OH/H2O-terminated AlN(0001) (3:1, one adsorbate on each top Al atom), Cl atom (bonded to Hf; accepting 3 H bonds from O; one of 4 alike) of intact adsorbed HfCl4, coverage 1.00 per nm²
functional: HSE06 ΔSCF on r2SCAN+rVV10 geometries
remark: not checked against measurements; the slab has an unscreened polarization field; the surface is metastable, as it has a lower form; at best metastable, as a reacted form is lower; a bond of the surface opens
core-level Cl 2p3/2 binding-energy shift (relative to Cl bonded to Hf in gaseous HfCl4): -3.66 eV

hydroxylated α-Al2O3(0001), with 15.3 bridging OH per nm², Cl atom (in Cl5Si2; bonded to Si; accepting an H bond from O; Cl-Si 2.19 Å; one of 3 alike) of the adsorbed product of the step O-H* + Si2Cl6 → O-Si(SiCl3)Cl2* + HCl (SiCl3 = trichlorosilyl), coverage 0.73 per nm²
functional: PBEsol ΔSCF on r2SCAN+rVV10 geometries
remark: not checked against measurements; the product may have lower forms
core-level Cl 2p3/2 binding-energy shift (relative to Cl bonded to Si in gaseous Si2Cl6): -3.92 eV

HfO2(-111) (monoclinic, hydroxylated, 2.3 terminal OH nm⁻² + 2.3 bridging OH nm⁻²), Cl atom (bonded to Cl; accepting an H bond from O) of intact adsorbed Cl2, coverage 0.76 per nm²
functional: HSE06 ΔSCF on r2SCAN+rVV10 geometries
remark: not checked against measurements; less sure, as electrons probably drifted into a level that the hole pulls down
core-level Cl 2p3/2 binding-energy shift (relative to Cl bonded to Cl in gaseous Cl2): -3.14 eV

bare Ir(111) surface, Cl atom (in Cl3MoO; bonded to Mo, and to Ir of the surface; Cl-Mo 2.38 Å, Cl-surface Ir 2.42 Å) of reacted MoOCl4 (split into Cl3MoO (on Ir) and Cl (on Ir)), coverage 0.98 per nm²
functional: r2SCAN ΔSCF on r2SCAN+rVV10 geometries
remark: not checked against measurements; other products may be lower
core-level Cl 2p3/2 binding-energy shift (relative to Cl bonded to Mo in gaseous MoOCl4, after adding the adsorbate-free surface's work function): -1.63 eV
initial-state part of the Cl 2p3/2 shift (relative to Cl bonded to Mo in gaseous MoOCl4, after adding the adsorbate-free surface's work function): 0.84 eV
final-state (screening) part of the Cl 2p3/2 shift (relative to Cl bonded to Mo in gaseous MoOCl4, after adding the adsorbate-free surface's work function): -2.47 eV

bare TiSi2 (001) substrate (C54 phase), Cl atom (in Cl4Ta; bonded to Ta) of reacted TaCl5 (split into Cl4Ta (on Si and Ti) and Cl (on Ti)), coverage 0.64 per nm²
functional: PBEsol ΔSCF on r2SCAN+rVV10 geometries
remark: not checked against measurements; the thin slab distorts; the surface is metastable, as it has a lower form; other products may be lower
core-level Cl 2p3/2 binding-energy shift (relative to Cl bonded to Ta in gaseous TaCl5, the mean over its unlike such atoms, after adding the adsorbate-free surface's work function): -3.28 eV

H/Si(100)-(2×1) (1 ML, one H per dimer atom), Cl atom (bonded to Si of the surface) of reacted SnCl4 (split into Cl3Sn (on Si) and Cl (on Si)), coverage 0.85 per nm²
functional: PBEsol ΔSCF on r2SCAN+rVV10 geometries
remark: not checked against measurements; other products may be lower
core-level Cl 2p3/2 binding-energy shift (relative to Cl bonded to Sn in gaseous SnCl4): -2.50 eV

bare NiSi(010), in the setting Pnma, whose b is the shortest axis, Cl atom (in Cl4Si2; bonded to Si; one of 2 alike) of reacted Si2Cl6 (split into Cl4Si2 (on Ni and Si) and 2 × Cl (on Si)), coverage 0.89 per nm²
functional: RPBE ΔSCF on r2SCAN+rVV10 geometries
remark: not checked against measurements; the thin slab distorts; the surface is metastable, as it has a lower form; other products may be lower
core-level Cl 2p3/2 binding-energy shift (relative to Cl bonded to Si in gaseous Si2Cl6, after adding the adsorbate-free surface's work function): -2.88 eV

hydroxylated α-cristobalite SiO2(101) (single silanols, 4.9 OH/nm²), Cl atom (in C2H6ClSi; bonded to Si; accepting 2 H bonds from O) of the adsorbed product of the step O-H* + SiMe3Cl → O-SiMe2Cl* + CH4, coverage 0.61 per nm²
functional: HSE06 ΔSCF on r2SCAN+rVV10 geometries
remark: not checked against measurements; the product may have lower forms
core-level Cl 2p3/2 binding-energy shift (relative to Cl bonded to Si in gaseous SiMe3Cl): 0.58 eV